Simulation summary

La2Mg5Ca (#139), (100)-oriented surface, 9.9 Å thin film by hybrid DFT (HSE06) (remark: doubtful: the cells may differ in a second way, such as a distortion that only some of them made, so their differences needn't come from the stated change) -> work function 3.05 eV
ZnCu2Cl4 (#121) by hybrid DFT (HSE06) -> volume 23.0 Å³/atom
ordered Hf0.75Zr0.25S1.75Se0.25 (#156) by r²SCAN+D3(BJ) -> lattice constant a 3.655 Å, lattice constant c 23.63 Å
Co3Ni (Pm-3m), (111) surface, 10.0 Å film by rev-vdW-DF2 -> net moment 1.38 μB/atom
Cu4Co3 (#107) by PET-OMat-S (machine-learned potential) -> volume 11.4 Å³/atom
CuZr8 (#139) by DFT (LDA) (remark: doubtful: it includes the strain energy of another functional's geometry) -> energy of formation 0.07 eV/atom
La4GeBiTe2 (#10), indium dopant on a bismuth site, substituted fraction x = 1/4 by DFT (r2SCAN) -> density of states within about 0.4 eV of the Fermi level 0.333 states/eV per atom
BiInAg (#216), (110)-oriented surface, 12.0 Å thin film by DFT-PBEsol (remark: doubtful) -> density of states within about 0.2 eV of the Fermi level 0.556 states/eV per atom
Ti2K2O5 (#12), (010)-oriented surface, 5.7 Å thin film by DFT-PBEsol -> surface energy 0.63 J/m2
Cd8O2SeS5 (#6) by hybrid DFT (HSE06) -> calculated band gap 1.73 eV
galena (PbS) (Fm-3m), Sb substituting for S, 6.25% Sb by hybrid DFT (HSE06) -> calculated widest gap near the Fermi level 0.345 eV, calculated gap between filled and empty levels 0.000 eV; vs observed: undoped PbS (Fm-3m): band gap = 0.39 eV (300 K)
Hf4CN (#109), (110)-oriented surface, 10.7 Å thin film by HSE12s -> work function 3.41 eV
L10 FeNi, germanium dopant on an iron site, substituted fraction x = 1/16 by MACE-MPA-0 (machine-learned potential) -> substitution energy -0.45 eV
Ta3Mo (P4/nmm), (001) surface, 13.0 Å film by DFT-PBEsol -> calculated band gap 0.00 eV
MgYNi2Si2 (P-3m1), (10-10) surface, 13.9 Å film by hybrid DFT (HSE06) -> density of states within about 0.2 eV of the Fermi level 0.417 states/eV per atom
K2HF (#123), barium dopant on a potassium site (next to 4 F and 2 H), substituted fraction x = 1/16 by hybrid DFT (HSE06) (remark: doubtful: it includes the strain energy of another functional's geometry) -> substitution energy 1.06 eV